Calculated properties

At the r2SCAN level, Nb2GeC MAX phase (P63/mmc) (remark: without LO-TO splitting) shows a highest phonon wavenumber at q = 0 (without LO–TO splitting) of 600 cm^-1.
At the PBEsol level, cubic CdHe2TiF6 (Fm-3m, #225) shows a ΔHf of -2.36 eV/atom.